Computed values

According to r²SCAN+rVV10, an m-HfO2 (-101) slab in vacuum (P21/c, 8 cation layers) (+3% equibiaxial strain, adsorbate-free) (remark: not checked against measurements; the k-mesh can miss a band edge) has an electron affinity measured from the bulk E_C to the mean of the two surface vacuum levels of 1.98 eV.
At the r²SCAN ΔSCF on r²SCAN+rVV10 geometries level, an I atom (in HfI3; bonded to Hf, and to Ir of the surface; one of 2 alike) of reacted HfI4 (split into HfI3 (on Ir and O) and I (on Ir)) on Ir(111) surface with a 1/4 ML (2×2) oxygen overlayer in fcc hollow sites (0.98 nm⁻² coverage) (remark: its lab check passed, but had no case like this; other products may be lower) shows an I 3d5/2 core-electron binding energy (CEBE) from E_F on a scale anchored to one measured line of 619.01 eV.
At the LAK on r²SCAN geometries level, an H atom (neighbours Zn at 1.76 Å (which has 5 O); nearest O at 2.26 and 2.46 Å) with the most spin in its sphere at interstitial H (charge 0; as H on metal; nearest metals Zn at 1.8 Å, Ga at 2.6 Å, Ga at 2.7 Å, Ga at 2.9 Å and Zn at 3.1 Å) in amorphous 2:3:1 indium-gallium-zinc oxide (remark: a learned potential made the glass; this form is never the stable one in HSE06) shows a s-orbital spin population in the atom's PAW sphere of 0.271 electrons.
At the RPBE//r²SCAN+rVV10 level, the reaction O-SiMe2(NMe2)* + N2O → O-SiMe(NMe2)(OMe)* + N2 (oxidant's insertion; following O-H* + SiMe2(NMe2)2 → O-SiMe2(NMe2)* + HNMe2; the grafted Si is bonded to one O of the surface) on α-cristobalite SiO2(101) with 4.9 single silanols per nm² (1.63 nm² cell) (remark: not checked against measurements) shows an E_ads of the unreacted molecule (negative = bound) of 0.11 eV, an E_rxn (separated products vs. separated reactants) of -2.48 eV, an energy change from the separated reactants to the separated products, at the energetically preferred site found of -2.57 eV, a reaction energy from separated reactants to adsorbed products, before desorption of -2.39 eV and a product desorption energy of -0.08 eV.
According to r²SCAN+rVV10, a slab model of the orthorhombic Pca21 Hf0.5Zr0.5O2 (011) surface (free-standing, 8 cation layers) (polar along c, Hf and Zr ordered in alternate layers, after adsorption of 3 NH3 on each face of the 37 Å² cell) (remark: not checked against measurements) has a layer-averaged bond length for cation layer 7 (layer 1 at the positive polar face) of 2.134 Å and a layer-averaged bond length for cation layer 8 (layer 1 at the positive polar face) of 2.157 Å.
According to r2SCAN, the H-B pair (H_i–B_Ge) in zincblende SiGe (an ordered alloy, charge 0, C3v symmetry, local vibrational mode: the 3rd highest of 6) has an ω_harm of 532 cm-1, an ω_harm (64-site cell, 1 k-point) of 551 cm-1 and a harmonic LVM frequency for ¹⁰B instead of ¹¹B at the defect B site of 552 cm-1.
At the HISS level, O vacancy decorated with 2 H atoms near the amorphous Al2O3/amorphous InGaZn4O7 interface (0.2 Å into the a-InGaZn4O7 from interface 2) (remark: one site in one model; includes a wider rearrangement of the stack; not checked against measurements) shows a binding energy against dissociation into 2 free H atoms (positive = bound), with charge +1 conserved of 4.81 eV, a binding energy against dissociation into 2 free H atoms (positive = bound), with charge 0 conserved of 4.66 eV and a total energy gain from adding 2 free H atoms, with the Fermi level at the bottom of the conduction band of amorphous InGaZn4O7 of 4.92 eV.
At the HSE06-D3(BJ)//r²SCAN+rVV10 level, the reaction Zr* + F* + Zn(C2H5)2(g) → Zr(C2H5)* + ZnF(C2H5)(g) at a top Zr atom (originally bonded to 6 F) on ZrF4 (β polymorph), (100) surface (cell area 1.54 nm²) (remark: not checked against measurements) shows a ΔE of ligand uptake of 0.79 eV.
According to r2SCAN, Br migration by the interstitial mechanism in Mo (Im-3m) (at the highest saddle for diffusion in three dimensions, Br next to 5 Mo, host Mo displaced off the lattice sites) has a closest Br-Mo contact of 2.25 Å, a distance from Br to the nearest ideal Mo lattice site (vacant) of 1.46 Å and a site-to-site distance d for the Br jump of 0.64 Å.
At the transition-state theory on r²SCAN+rVV10 level, the reaction [C4H9S]* + Hf(NEtMe)4 → NEtMe* + [C4H9S]Hf(NEtMe)3 (Hf(NEtMe)4 = tetrakis(ethylmethylamido)hafnium) at a full inhibitor layer of butanethiol (bound by BuSH → C4H9S* + ½ H2; 5.7 per nm²), less one molecule per cell, on clean Ru(0001) surface (lateral cell area 1.57 nm², under 10 Pa of gas) (remark: not checked against measurements; from a constrained structure, not a true saddle; the final products' energy is unknown; with estimated vibrations) shows a log₁₀ of the net reaction rate per surface site (s⁻¹) at 150 °C, side reactions ignored of -67.0, a log₁₀ of the net reaction rate per surface site (s⁻¹) at 250 °C, side reactions ignored of -55.5 and a log₁₀ of the net reaction rate per surface site (s⁻¹) at 350 °C, side reactions ignored of -47.7.
At the optB88-vdW//rev-vdW-DF2 level, Ir(C2H4)2Cp adsorbed on Al/Ir-terminated IrAl(110) (remark: the same calculation in rev-vdW-DF2 missed its lab check on binding energies) shows a ΔG of adsorption at 200 °C and a pressure of 10 Pa, harmonic adsorbate model of 0.64 eV, a ΔG of adsorption at 300 °C and a pressure of 10 Pa, harmonic adsorbate model of 0.92 eV and a ΔG of adsorption at 400 °C and a pressure of 10 Pa, harmonic adsorbate model of 1.18 eV.
At the HSE06 on r²SCAN geometries level, an In atom (bonded to 6 O; 3.58 Å from the defect) at an O vacancy holding two H (charge 0; as two H on metals; the missing O was bonded to 1 Ga and 3 Zn; nearest metals Zn at 1.7 Å, Zn at 1.9 Å, Zn at 1.9 Å, Ga at 2.4 Å and In at 3.5 Å) in amorphous 1:2:1 indium-gallium-zinc oxide (remark: such values missed their lab check, which had only other elements; a learned potential made the glass; includes a lasting rearrangement of the glass; the sign means little, as η is near 1) shows a quadrupole coupling constant C_Q of ¹¹⁵In of 217 MHz.